DFT results

In the lab, Sb2Se3 (Pnma) shows an electron mass of 2.2 m_e.
Q: What does PBE+D3(BJ) give for Sb2Se3 (space group Pnma) (remark: doubtful: the k-points may have missed a band edge, or a crossing of bands)?
A: The mean electron effective mass is 0.51 electron masses.